## strontium hafnium oxide Sr₂Hf₇O₁₆ (R-3, no. 148)
r²SCAN, at 300 K with vibrations results
r2SCAN volume at room temperature including vibrational effects: 12.64 A^3/atom

## CrTeCl (P3m1, no. 156)
r²SCAN+rVV10 results
remark: the magnetic order is undecided
magnetic moment per atom: 1.00 μB/atom